Computed values

Si(110) surface with H termination, reaction SiCl4(g) + H* → SiCl3* + HCl(g) (exchange with a surface group; the two bonds swap partners) at a surface Si atom, 1.25 nm² simulation cell / RPBE//r2SCAN+rVV10 (remark: not checked against measurements) / adsorption energy before reaction (negative if bound): 0.15 eV / reaction energy (from the separated reactants to the separated products): 1.14 eV / reaction energy (from the separated reactants to the adsorbed products, before desorption): 1.20 eV / desorption energy of the gaseous product: -0.07 eV
gaseous Zr(CH2Ph)Cl3⁻, doublet, rearranged, anion of: (benzyl)trichlorozirconium / ωB97X-D3(BJ) / zero-point energy: 3.258 eV